DFT results

I-42d AgInS2(110) on F-43m CuBr(110) by r²SCAN+rVV10 with dielectric-dependent hybrid r²SCAN band edges (remark: not checked against measurements) -> Ev(film) - Ev(substrate) -0.40 eV, Ec(film) - Ec(substrate) -1.32 eV
In0.4375Al0.5625P/In0.25Al0.75As0.125P0.875 heterostructure, coherently strained to (001)-oriented GaAs by HSE06 + spin-orbit coupling -> Ec(second layer) - Ec(first layer) -0.123 eV, Ev(first layer) - Ev(second layer) -0.033 eV, calculated band gap of the first layer 2.177 eV, calculated band gap of the second layer 2.021 eV
RhBi/zinc oxide (0001) by r2SCAN meta-GGA -> energy per unit interface area 1.26 J m-2
PtTeSe on GaGeTe by r²SCAN+rVV10 -> interfacial binding energy (Eb) 14.26 meV/Å^2, interlayer distance d 3.578 Å, interface dipole barrier 0.285 eV
tetragonal PdHg(101)/delafossite PtCoO2(01-12) interface by r²SCAN+rVV10 -> ideal work of separation (W_sep) 1.58 J m-2, shortest interatomic distance across the interface 2.19 Å, contact potential difference -0.20 eV
orthorhombic platinum silicide (100)/cubic gallium phosphide (110) interface by r²SCAN+rVV10 with HSE06 band edges (remark: this method failed a lab check: a barrier's change between two metals on one substrate) -> barrier height ΦBn 1.24 eV, barrier height ΦBp 0.97 eV
monolayer GeS on CuZn(110) by r²SCAN+rVV10 -> unrelaxed interfacial cleavage energy 0.910 J m-2, monolayer–substrate separation 2.519 Å, WF of the contact 4.841 eV, vacuum-level shift ΔE_vac upon sheet adsorption -0.396 eV
interstitial Cu at the SiO2/Si0.75Ge0.25(001) interface, 1.66×10¹⁴ cm⁻² by r2SCAN meta-GGA (remark: a nearly equal site gives another shift; includes band bending; an idealized interface; this method failed its lab check) -> upward shift of the SiO2 band edges relative to those of Si0.75Ge0.25 caused by the dopant -0.37 eV